Calculated properties

With r²SCAN+rVV10, we obtain for substitutional defect Sb_Hf in an unsupported 1T-HfS2 sheet one monolayer thick (remark: not checked against measurements) a formation energy when neutral (from solid Sb and hcp Hf) of 5.23 eV. With HSE06, we obtain for substitutional defect Sb_S in an unsupported 1T-PtS2 sheet one monolayer thick (remark: a hybrid suits the metal reservoir poorly; a lower bound, as the guest's own compounds aren't counted; not checked against measurements) a defect formation energy in the neutral charge state, Pt-rich limit, elemental solid Sb reference of 0.69 eV and a defect formation energy in the neutral charge state, S-rich limit, elemental solid Sb reference of 1.41 eV. Calculations on vanadium on Mo's site beside O on Se's site in free-standing monolayer 2H-MoSe2 with HSE06 (remark: a hybrid suits the metal reservoir poorly; not checked against measurements) yield a formation energy when neutral (from bcc V, O2 gas, bcc Mo and solid Se) of -1.22 eV. With r²SCAN+rVV10, we obtain for substitutional defect Co_Hf in an unsupported 1T-HfSe2 sheet one monolayer thick (remark: depends on the cell's size; a carrier spreads over the cell; a lower bound, as the guest's own compounds aren't counted; not checked against measurements) a Hf-rich formation energy for charge state q = 0, with cobalt supplied from its hcp metal of 4.83 eV and a Se-rich formation energy for charge state q = 0, with cobalt supplied from its hcp metal of 0.43 eV. Calculations on freestanding monolayer 2H-MoTe2 with CH2 at the Te site with r²SCAN+rVV10 (remark: a lower bound, as the guest's own compounds aren't counted; not checked against measurements) yield a ΔH_f of the neutral defect, Mo-rich, C referenced to graphite and H to H2 gas of 1.19 eV and a ΔH_f of the neutral defect, Te-rich, C referenced to graphite and H to H2 gas of 1.53 eV. Calculations on Sn on Mo's site beside an adatom of H in free-standing monolayer 2H-MoS2 with rev-vdW-DF2 (remark: a lower bound, as the guest's own compounds aren't counted; not checked against measurements) yield a neutral-state formation energy at the Mo-rich extreme, with the chemical potentials of Sn and H from α-Sn and H2 gas, respectively of 5.36 eV and a neutral-state formation energy at the S-rich extreme, with the chemical potentials of Sn and H from α-Sn and H2 gas, respectively of 2.69 eV. With r²SCAN+rVV10, we obtain for the Mo-on-W substitutional defect in suspended monolayer 2H-WS2 subjected to 2% equibiaxial tension (remark: a lower bound, as the guest's own compounds aren't counted; not checked against measurements) an E_form of the neutral defect, W-rich, Mo reference: bcc bulk of -0.26 eV and an E_form of the neutral defect, S-rich, Mo reference: bcc bulk of -2.77 eV. Calculations on cesium adatom on free-standing monolayer hexagonal BN with rev-vdW-DF2 (remark: the electrons may not be bound; not checked against measurements) yield an E_form (neutral, bcc Cs reference) of 0.45 eV.